DFT results

## zinc-blende BN, C(N)–V(N) complex, charge -1, spin 1/2, about Cs symmetry, nucleus: B with 4 N at 1.55 to 1.56 Å, 2.52 Å from the atom with the most spin, mean of 2 alike
DFT-HSE06 results
boron-11 quadrupole coupling constant (QCC): -0.10 MHz
N↑ − N↓ in the atom's Voronoi cell: 0.011 electrons
Ns↑ − Ns↓ in the atom's PAW sphere: 0.002 electrons
p-projected spin magnetization within the atom's PAW sphere: 0.006 electrons